Computed values

With DD-PBE0 on HSE06 geometries, we obtain for Sn on In's site next to a vacancy of P in zinc-blende InP (F-43m) (charge +1, spin 1/2, about Cs symmetry, nucleus: P with 3 In at 2.57 Å and 1 Sn at 2.61 Å, 4.83 Å from the atom with the most spin) (remark: this charge is never the stable one) an integrated spin magnetization in the atom's Voronoi volume of 0.030 electrons.
With RPBE on r2SCAN geometries, we obtain for Ta migration by the vacancy mechanism in OsAl (Pm-3m) (on Al's site, paired with a vacancy of Al) (remark: not checked against measurements; in the lowest pair an atom of Os has filled the Al vacancy and left its own site empty) a vacancy–solute binding energy, positive for attraction of 0.02 eV.